DFT results

## BaPdZn [P6<sub>3</sub>/mmc]
r²SCAN results
formation energy: -0.55 eV per atom

## Ti2ON2 [Iba2]
r²SCAN results
formation energy: -2.13 eV per atom

## Nb<sub>3</sub>S<sub>4</sub> [P6<sub>3</sub>/m]
PBE results
formation energy: -1.15 eV per atom

## MgCu4Sn-type LaMgNi<sub>4</sub>
PBE results
formation energy: -0.31 eV per atom

## Lu2BeO4 [Pnma]
r²SCAN results
formation energy: -3.54 eV per atom

## Co<sub>2</sub>NiGa<sub>3</sub> [P2<sub>1</sub>/m]
r²SCAN results
formation energy: -0.25 eV per atom

## Na<sub>3</sub>Li(CO<sub>3</sub>)<sub>2</sub> [C2/m]
r²SCAN results
formation energy: -1.91 eV per atom

## B2 YIn [Pm-3m]
PBEsol results
formation energy: -0.56 eV per atom

## Co<sub>7</sub>Al<sub>8</sub> [P4/m]
r²SCAN results
formation energy: -0.49 eV per atom

## Ba3LaBi2 [Immm]
PBE results
formation energy: -0.74 eV per atom

## Hf<sub>6</sub>Hg<sub>4</sub>C<sub>5</sub> [R-3m]
r²SCAN results
formation energy: -0.77 eV per atom

## CsHf<sub>3</sub>Te<sub>2</sub> [P4/mmm]
r²SCAN+rVV10 results
formation energy: -0.74 eV per atom